amorphous SiO2 surface with an OH density of 4.1 nm⁻², reaction Mo(CO)6 → Mo(CO)5* + CO at a full inhibitor layer of butyltrihydroxysilane (bound by Si(nBu)(OH)3 + H* → SiC4H11O2* + H2O; 2.8 per nm²), 1.45 nm² cell by ωB97M-V//r²SCAN+rVV10 (remark: not checked against measurements; from a constrained structure, not a true saddle; one patch of a glass that a learned potential made; the slab has a lower form) → TS energy relative to separated reactants 0.89 eV, activation energy from the adsorbed state 1.61 eV, change in transition-state energy due to the inhibitor (inhibited − uninhibited, most favorable site on each) 0.67 eV
low-density amorphous InGaZnO4 (5.24 g/cm³), Zn atom (with a share of the trapped electrons; neighbours O at 1.97, 2.09 and 2.11 Å; nearest metal Ga at 2.49 Å; 1.76 Å from the defect) at an O vacancy (charge 0; the missing O was bonded to 1 In, 1 Ga and 1 Zn; nearest metals Ga at 1.4 Å, Zn at 1.8 Å, In at 2.2 Å, Zn at 3.0 Å and In at 3.5 Å) by HSE06 ΔSCF on r²SCAN geometries (remark: not checked against measurements; a learned potential made the glass) → core-electron binding energy shift ΔCEBE of Zn 2p from the Zn mean in the defect-free film -0.23 eV